Calculations on one adsorbed In atom on an Pt(111) substrate (before reaction with the surface) with PBEsol (remark: the same calculation in r2SCAN+rVV10 missed its lab check) yield a binding energy relative to the free atom (positive = bound) of 4.05 eV. With r2SCAN on r2SCAN+rVV10 geometries, we obtain for the reaction Si-O + H2S → Si-SH + H-O of one molecule with one Si-O bond in phosphosilicate glass (P/Si molar ratio 0.125, simulated as Si$_{32}$P$_{4}$O$_{74}$) (for cleavage of one 1.63 Å bond selected for a low transition-state energy, where the attacked Si has 4 O neighbors and the departing O has 2 Si neighbors, with an Si–O–Si angle of 127°) (remark: barely checked against measurements; the glass is a bond-switching model; probably about 0.2 eV too low, to judge by coupled cluster on molecules) an E$_{TS}$ (vs. free gas + empty glass) of 1.34 eV and an activation energy relative to the molecule's lowest-energy state next to the bond of 1.37 eV. With r2SCAN molecular dynamics, we obtain for one impact of a neutral 25 eV Ar atom on reconstructed, unterminated monoclinic HfO$_{2}$ (001) (normal-incidence trajectory, lateral offset 1.65 Å from O (0.1 Å below top) and 1.17 Å from O (1.7 Å below top), T = 0 K) (remark: not checked against measurements; one trajectory, not a mean) a number of broken bonds remaining in the slab of 0.00. Calculations on a freestanding (001)-oriented monoclinic ZrO$_{2}$ (P21/c) thin film with a thickness of 6 cation layers (2 Sm_Zr and 1 V_O in a bare 2×1 cell of 54 Å², dopants in the first subsurface cation layer) with LDA on r2SCAN+rVV10 geometries (remark: the same calculation in r2SCAN+rVV10 missed its lab check; includes a lasting rearrangement of the host; the doped film is only metastable with the dopants in the middle; includes a rearrangement of a face with the dopants in the middle) yield an E$_{seg}$ relative to the middle of the film (negative means favorable) of -0.501 eV per Sm.